DFT results

According to RPBE on r2SCAN+rVV10 geometries, lone Al atom on a substrate-free pristine 1H-MoSe2 single layer (remark: not checked against measurements) has a through-plane migration barrier across the sheet from the landing site of 2.20 eV.

At the rev-vdW-DF2 on r2SCAN+rVV10 geometries level, one Ir atom on free-standing monolayer 1H-MoSe2 with two neighbouring empty Se columns (remark: not checked against measurements; leaving the opening costs more) shows a through-plane migration barrier across the sheet from the landing site of 0.41 eV.